r2SCAN meta-GGA run on (110)-oriented zinc-blende CdSe surface, d_slab = 13.1 Å (remark: doubtful: it includes the strain energy of another functional's geometry) finished: surface formation energy = 0.4 J m-2
DFT-LDA run on CdInO4Sc (#160), Ge_In, 1 out of 4 finished: a-axis lattice constant = 3.382 Å, c-axis length = 27.50 Å, average nearest-neighbor distance at the 6-coordinate dopant site = 1.983 Å, atomic volume change ΔΩ/Ω0 = -1.706 %
HSE06@PBE run on (010)-oriented Pb6SSe5 surface (#12), d_slab = 19.7 Å finished: electron affinity = 4.1 eV
DFT (PBEsol) run on (100)-oriented GeSi3TaTi surface (#5), d_slab = 4.2 Å finished: electronic DOS in a window of about ±0.2 eV centered on the Fermi energy = 0.467 states/eV per atom
HSE06@PBE run on Bi2Sb2STeSe4 (Pm), sheet, 1 layer finished: computed minimum direct energy gap = 1.479 eV
rev-vdW-DF2 run on (100)-oriented NbTi surface (#65), d_slab = 9.7 Å finished: computed E_gap = 0.0 eV
DFT-LDA run on (11-20)-oriented BrC2Y3 surface (#164), d_slab = 3.6 Å finished: surface formation energy = 1.3 J m-2
DFT (PBEsol) run on (11-20)-oriented BiCdSbSn surface (#160), d_slab = 4.7 Å finished: E_vac − E_VBM = 4.7 eV
HSE06 hybrid DFT run on (10-10)-oriented w-BN surface (#186), d_slab = 6.6 Å finished: computed E_gap = 5.6 eV [lab value: bulk BN (hexagonal, P63/mmc): band gap = 6.4 eV (approximate)]
HSE03 run on (100)-oriented ordered Hf0.5Ti0.5O2 surface (#119), d_slab = 5.8 Å (remark: doubtful: the cells may differ in a second way, such as a distortion that only some of them made, so their differences needn't come from the stated change) finished: E_vac − E_VBM = 7.5 eV
r2SCAN meta-GGA run on InGa2Al3As5P (Cm) finished: hole eff. mass (directional harmonic avg.) = 0.206 mₑ
GFN1-xTB (tight binding) run on Al5As6Ga (#157) finished: highest Gamma-point phonon wavenumber of the calculated cell = 341.7 1/cm, mixing energy relative to GaAs and AlAs in the P63mc structure = -16 meV per atom
rVV10 run on (001)-oriented Pt surface (#225), d_slab = 17.9 Å (remark: doubtful: it includes the strain energy of another functional's geometry) finished: surface formation energy = 2.1 J m-2 [lab value: Pt (Fm-3m): mean surface energy = 2.28 J/m² (polycrystal)]
DFT (PBE) run on GaAl2As3 (C2/m), neutral As-on-Ga antisite, 30-atom cell, from the pure elements (remark: doubtful: it includes the strain energy of another functional's geometry) finished: defect formation enthalpy ΔHf = 0.4 eV
optB88-vdW run on GeLu2O6Ti (#146) finished: volume per atom = 13 Å³/atom
DFT (PBE) run on (100)-oriented Mo5Ti surface (#10), d_slab = 11.0 Å finished: electronic DOS in a window of about ±0.2 eV centered on the Fermi energy = 0.927 states/eV per atom
DFT (PBE) run on RbLiS (P4/nmm), (100) surface, 6.5 Å film (remark: doubtful: it includes the strain energy of another functional's geometry) finished: surface formation energy = 0.4 J m-2
DFT (PBEsol) run on (010)-oriented ordered Mg0.5Zn0.5O surface (#26), d_slab = 16.8 Å finished: surface formation energy = 1.3 J m-2
PBE+D3(BJ) run on GaSeTeTl (#160), free-standing 2D crystal, 1 layer thick finished: mean NN distance = 2.661 Å, thickness between the outermost atoms = 5.320 Å, a-axis lattice constant = 4.069 Å
DFT (PBEsol) run on C4NbTa2W (#156), V_Ta (q = 0) (site 1 of 2), 32-site supercell, all Δμ = 0 relative to the elemental phases finished: defect formation enthalpy ΔHf = 5.3 eV
DFT (PBEsol) run on hcp Mn (P63/mmc), (0001) surface, 8.0 Å film (remark: doubtful) finished: surface formation energy = 2.9 J m-2
DFT (PBEsol) run on TaTiRu2 (P4/mmm), (110) surface, 6.5 Å film finished: electron work function = 4.7 eV
PET-OMat-S (machine-learned potential) run on Ga5NP3As (Imm2) finished: E_form = -0.3 eV/atom
r2SCAN meta-GGA run on ordered GeS0.5Te0.5 (#8), S_Ge (q = 0) (next to 2 S and 1 Te), 36-site supercell, all Δμ = 0 relative to the elemental phases (remark: doubtful: it includes the strain energy of another functional's geometry) finished: defect formation enthalpy ΔHf = 0.7 eV